A surface Hf atom (bonded to 6 O, and to O of the adsorbate; 1.6 Å below the adsorbate-free surface's top heavy atom; one of 3 alike) beside intact adsorbed W(CO)6 on hydroxylated monoclinic HfO2(-111), with 2.3 terminal OH and 2.3 bridging OH per nm² (coverage 0.76 per nm²) was studied in r2SCAN+rVV10 (remark: a bond of the surface opens), where its shortest bond length Hf-O equals 2.06 Å, its longest bond length Hf-O equals 2.28 Å and its bond length Hf-O (to the adsorbate) equals 2.22 Å.